Calculated properties

wurtzite AlN, Be_Al-Hᵢ, charge -1, spin 1/2, about Cs symmetry, nucleus: Al with 4 N at 1.87 to 1.90 Å, 4.0 Å from the atom with the most spin by r2SCAN on HSE06 geometries (remark: this charge is never the stable one) -> quadrupole coupling eQVzz/h of ²⁷Al 2.03 MHz, net spin on the atom (in its Voronoi cell) 0.010 electrons
α-Al2O3 (space group R-3c), F on O's site next to Mg on Al's site, charge -1, spin 1/2, about C1 symmetry, nucleus: Al with 5 O at 1.83 to 2.00 Å, 2.69 Å from the atom with the most spin by r2SCAN on HSE06 geometries (remark: this charge is never the stable one) -> quadrupole coupling eQVzz/h of ²⁷Al -3.69 MHz, net spin on the atom (in its Voronoi cell) 0.094 electrons